| Compound | Case | Functional | Remark | Minimum removal energy over the sites sampled, any ligands coming from the surface [eV] |
|---|---|---|---|---|
| OH-covered Si(111), one OH per surface Si, after OH→F exchange of 2.6 groups per nm² | removal of one surface atom as SiF2(g), 1.15 nm² surface cell | r²SCAN+rVV10 | not checked against measurements; an upper bound | 4.50 |
| partially F-substituted Ge(100)-(2×1) with one OH and one H per dimer and all OH on the same side of the row, 3.1 OH nm⁻² exchanged for F | removal of one surface atom as GeF(g), 1.28 nm² surface cell | r²SCAN+rVV10 | not checked against measurements; an upper bound | 4.97 |
| initially bare Rh(111), after adsorbing 12.1 N per nm² | removal of one surface atom as Rh(g), 0.75 nm² cell | rev-vdW-DF2//r²SCAN+rVV10 | not checked against measurements; a rebuilt layer, which a real surface needn't reach; an upper bound; r2SCAN+rVV10's magnetism here may be an artefact | 6.95 |
| 4H-SiC(000-1), with one H on each top C atom, after replacing 9.2 H per nm² by I | removal of one surface atom as CI4(g), 0.98 nm² cell | rev-vdW-DF2//r²SCAN+rVV10 | not checked against measurements; an upper bound; on the hexagonally stacked one of this polytype's two terraces; this coverage is unstable against its neighbours, or a lower structure was missed | 0.41 |